{"compound": "AgZn₂AlTe₄", "space_group": "I4̄2m", "system": "antisite Al on the Zn sublattice (Al_Zn)", "method": "r2SCAN+rVV10 with HSE06 band edges", "transition level above valence band (+1/-1) [eV]": 1.93, "transition level below conduction band (+1/-1) [eV]": 0.15}
{"compound": "C54 RuAl₂", "system": "Al vacancy (V_Al)", "method": "r2SCAN with HSE06 band edges", "transition level above valence band (0/-1) [eV]": 0.00, "transition level below conduction band (0/-1) [eV]": 0.59, "transition level above valence band (-1/-2) [eV]": 0.01, "transition level below conduction band (-1/-2) [eV]": 0.58, "transition level above valence band (-2/-3) [eV]": 0.02, "transition level below conduction band (-2/-3) [eV]": 0.57}
{"compound": "SrLaMgTaO₆", "space_group": "Pc", "system": "Co-on-Mg substitution (Co_Mg)", "method": "HSE06", "transition level above valence band (+3/+2) [eV]": 0.18, "transition level below conduction band (+3/+2) [eV]": 5.62, "transition level above valence band (+2/+1) [eV]": 0.89, "transition level below conduction band (+2/+1) [eV]": 4.92, "transition level above valence band (+1/0) [eV]": 1.59, "transition level below conduction band (+1/0) [eV]": 4.21}
{"compound": "MgAl2O4", "space_group": "Cmcm", "system": "interstitial Al", "method": "r2SCAN with HSE06 band edges", "remark": "further charges may be stable", "transition level above valence band (+3/+1) [eV]": 5.00, "transition level below conduction band (+3/+1) [eV]": 2.12}
{"compound": "AgMg₂AlTe₄", "space_group": "I4̄2m", "system": "Be-on-Al substitution (Be_Al)", "method": "r2SCAN+rVV10 with HSE06 band edges", "transition level above valence band (0/-1) [eV]": 0.47, "transition level below conduction band (0/-1) [eV]": 2.20}
{"compound": "Al₂TeSe₂", "space_group": "I4₁md", "system": "Al vacancy (V_Al)", "method": "HSE06", "transition level above valence band (+1/0) [eV]": 0.82, "transition level below conduction band (+1/0) [eV]": 2.47, "transition level above valence band (0/-1) [eV]": 0.87, "transition level below conduction band (0/-1) [eV]": 2.42, "transition level above valence band (-1/-3) [eV]": 1.86, "transition level below conduction band (-1/-3) [eV]": 1.43}
{"compound": "alpha-quartz SiO2", "space_group": "P3221", "system": "N on O's site next to interstitial H", "method": "HSE06", "transition level above valence band (+1/0) [eV]": 1.19, "transition level below conduction band (+1/0) [eV]": 6.59}
{"compound": "spinel Sn3N4", "space_group": "Fd-3m", "system": "interstitial Sn", "method": "HSE06", "remark": "further charges may be stable", "transition level above valence band (+1/0) [eV]": 1.64, "transition level below conduction band (+1/0) [eV]": 0.00}
{"compound": "MgCd₃O₄", "space_group": "P4̄3m", "system": "Al-on-Mg substitution (Al_Mg)", "method": "r2SCAN with HSE06 band edges", "remark": "Its formation energy is below zero at every Fermi level, so either the crystal takes up this defect in bulk, or a competing phase that would limit it isn't listed", "transition level above valence band (+1/0) [eV]": 1.80, "transition level below conduction band (+1/0) [eV]": 0.03}
{"compound": "RbNaS", "space_group": "P4/nmm", "system": "H at an interstitial site (Hᵢ)", "method": "r2SCAN+rVV10 with HSE06 band edges", "transition level above valence band (+1/0) [eV]": 2.00, "transition level below conduction band (+1/0) [eV]": 1.46}
{"compound": "NdCuS₂", "space_group": "P2₁/c", "system": "interstitial Nd (Ndᵢ)", "method": "r2SCAN with HSE06 band edges", "remark": "further charges may be stable; 4f levels left out", "transition level above valence band (+3/+2) [eV]": 1.47, "transition level below conduction band (+3/+2) [eV]": 0.59, "transition level above valence band (+2/+1) [eV]": 1.63, "transition level below conduction band (+2/+1) [eV]": 0.43, "transition level above valence band (+1/0) [eV]": 2.05, "transition level below conduction band (+1/0) [eV]": 0.02}
{"compound": "ReI₃", "space_group": "P2₁/m", "system": "I vacancy (V_I), Wyck. 4f, x/a = 0.15, y/b = 0.59, z/c = 0.98", "method": "r2SCAN+rVV10 with HSE06 band edges", "transition level above valence band (+1/0) [eV]": 0.71, "transition level below conduction band (+1/0) [eV]": 0.62}